CaO10S6Sb10 (C2/c), Va_O center, Wyckoff site 8f, x = 0.02, y = 0.17, z = 0.48
functional: r²SCAN with HSE06 band edges
remark: further charges may be stable; The perfect crystal gains by a distortion that a defect or a carrier set off in another calculation, so it is probably unstable at 0 K, and these numbers are for the undistorted form
0–0 transition energy for hole capture starting from charge state +1: 1.32 eV
Franck-Condon shift d_FC for capture of a hole by a center of charge +1: 0.71 eV
⟨ħω⟩ (h⁺ capture, initial q = +1): 20 meV
classical energy barrier for hole capture by multiphonon emission at charge +1: 0.13 eV
peak photon energy emitted if hole capture by the +1 charge state is radiative: 0.60 eV
emission FWHM at 300 K for hole capture in charge state +1: 0.46 eV